[r2SCAN] Be(OH)2 in P41212: NN O–H separation = 0.97 angstrom, NN Be–O separation = 1.63 angstrom
[r2SCAN] K2MgHF3 in Immm: formation enthalpy = -2.62 eV atom⁻¹
[GW (G0W0@r2SCAN)] InAl3P4 in P-43m: calculated Eg^dir = 2.68 eV, quasi-particle pole strength at the valence band top = 0.77, CBM quasiparticle weight Z = 0.80, bandgap calculated with spin–orbit coupling (SOC) = 2.64 eV, calculated direct gap Eg,dir with spin-orbit coupling included = 2.64 eV
[r2SCAN] Sc8RhGa2 in C2/m: DOS at EF = 0.51 per eV per atom
[r2SCAN+rVV10] Co3Bi2Se2 in C2/m: density of states at the Fermi energy including spin-orbit interaction = 0.44 per eV per atom
[r2SCAN] Ti6Ga2C in P-62m: gallium electric field gradient (Vzz) = 9.95 ×10²¹ V/m², EFG asymmetry parameter η at the Ga site = 0.02, size of the Ga NMR quadrupolar coupling CQ = 41.1 MHz, highest zero-field quadrupole resonance frequency of the Ga nuclei = 20.6 MHz, carbon electric field gradient (Vzz) = -1.57 ×10²¹ V/m², EFG asymmetry parameter η at the C site = 0.01
[r2SCAN] Y2Ni3RhGe4 in P-4m2: Bader partial charge averaged over Y sites = 1.75 e, Bader partial charge averaged over Ni sites = -0.51 e, Bader partial charge averaged over Rh sites = -0.80 e, Bader partial charge averaged over Ge sites = -0.29 e
[r2SCAN+rVV10] K3La2YS6 in C2/m: E(VB) − E(VB−1) = 0.00 eV
[r2SCAN] Ta3MnFe2 in Cmmm: free-carrier plasma frequency = 3.85 eV, root-mean-square Fermi velocity = 3.79 ×10⁵ m/s, ρ0λ product = 14.2 ×10⁻¹⁶ Ω m², lowest plasma frequency ωp = 3.65 eV, largest principal value of ωp = 3.96 eV, ρ0λ along the best axis = 13.1 ×10⁻¹⁶ Ω m²
[r2SCAN] La2Mg3Zn in R-3m: modulus of elasticity in shear = 23.7 GPa, E = 59.6 GPa, Poisson's ratio ν = 0.26, crystal density = 4.42 g/cc, hydrostatic bulk modulus = 41.0 GPa, elastic anisotropy index Aᵁ = 0.10
[r2SCAN] Ca3RhAl3Si2 in P-62m: worst-axis resistivity scaling figure of merit ρ0 × λ = 22.5 ×10⁻¹⁶ Ω m²
[r2SCAN+rVV10] EuAl2Se4 in Cccm: Bader partial charge averaged over Eu sites = 1.50 e, Bader partial charge averaged over Al sites = 2.23 e, Bader partial charge averaged over Se sites = -1.49 e
[r2SCAN+rVV10] Y6BiSb3As2 in C2/m: formation enthalpy = -1.47 eV atom⁻¹
[r2SCAN+rVV10] CaLaBi6 in P4/mmm: C11 = 63.7 GPa, C12 = 53.2 GPa, C13 = 49.6 GPa, C33 = 63.8 GPa, C44 = 18.6 GPa, C66 = 23.6 GPa
[r2SCAN] SrLaRu2Si2 in P4mm (remark: metallic, and in good metals electrons carry most of the heat): Pugh's ratio B/G = 1.30, longitudinal wave speed cL = 4.04 km s⁻¹, transverse speed of sound = 2.49 km s⁻¹, average sound velocity = 2.75 km s⁻¹, Debye temperature (ΘD) = 290 K, glass limit of κ_lat = 0.63 W/m·K
[HSE06] (NH4)2SrFe(CN)6·2H2O in C2/c: calculated Eg^dir = 5.95 eV, bandgap calculated with spin–orbit coupling (SOC) = 5.87 eV
[r2SCAN] Zr4Zn3Al in P4/mmm: unscreened free-carrier plasma energy ħω_p = 3.57 eV, smallest eigenvalue of the unscreened plasma frequency tensor = 3.41 eV, lowest plasmon excitation energy = 15.34 eV, plasmonic quality factor −ε1/ε2 at 633 nm = 0.06, solar absorptance αs (opaque) = 43 %, luminous transmittance of a 10 nm thick film = 26 %
[r2SCAN+rVV10] Cu3(SeO3)2I2 in C2/m: calculated electronic band gap = 0.60 eV
[r2SCAN] La2VZnN in P4/mmm: interband imaginary permittivity ε″ at 3 eV = 8.5, interband imaginary permittivity ε″ at 5 eV = 7.1
[r2SCAN+U] MnSnGeO5 in C2/c: largest local spin moment inside an integration sphere = 4.18 μB
[r2SCAN] Rb3Pm2SmO6 in C2/m: electron DOS effective mass = 1.3 m₀, conduction-band effective DOS at room temperature = 3.9e+19 cm⁻³, ΔE to next CB = 0.75 eV, mh = 2.7 m₀, m*_DOS,h = 8.1 m₀, effective density of states in the valence band at room temperature = 5.7e+20 cm⁻³
[r2SCAN+U] Sr4NiFe3O12 in Im-3m: interband imaginary permittivity ε″ at 3 eV = 8.2, interband imaginary permittivity ε″ at 5 eV = 0.98
[r2SCAN+U] CaMnTeO6 in P312: size of the spin moment per manganese atom with spin-orbit interaction included = 2.61 μB
[r2SCAN+rVV10] Na2PbBiBr8 in P2/m: density of states at the Fermi energy including spin-orbit interaction = 0.29 per eV per atom
[r2SCAN+rVV10] Ra2H2S in P-3m1: highest zero-field quadrupole resonance frequency of the S nuclei = 0.087 MHz
[r2SCAN] SrIn3 in P63/mmc: Bader partial charge averaged over Sr sites = 1.33 e, Bader partial charge averaged over In sites = -0.44 e
[r2SCAN] Hf2Ti3Si4 in P21/c: worst-axis resistivity scaling figure of merit ρ0 × λ = 23.5 ×10⁻¹⁶ Ω m²
[r2SCAN] LaAu6Ga4 in P-6m2: mean atomic volume = 18.7 Å³/atom
[r2SCAN] Li2BaP2O7 in C2/c: formation enthalpy = -2.77 eV atom⁻¹
[r2SCAN shifted to the HSE06 gap] BaZn2Ti2O7 in Imm2: RI (long-wavelength limit) = 2.07, high-frequency dielectric constant ε∞ = 4.27, refractive index at a wavelength of 589 nm = 2.12, Δn (long-wavelength limit) = 0.082, optical anisotropy Δn (589 nm) = 0.104, Abbe no. = 27
[r2SCAN] Pt2ZnGa4 in R-3m: hyperbolic bandwidth = 0.00 eV, avg. Im ε_inter for λ from 800 to 2500 nm = 42
[r2SCAN+rVV10] KSbS2 in C2/c: C46 = -0.1 GPa